Calculated properties

With DFT (PBE), we obtain for CdSiO₃ in C2/m (-4.5% equibiaxial strain in (100)) (remark: doubtful) a hole eff. mass (directional harmonic avg.) of 1.967 m_0 and a strain-induced change in total energy of 31.17 meV atom⁻¹.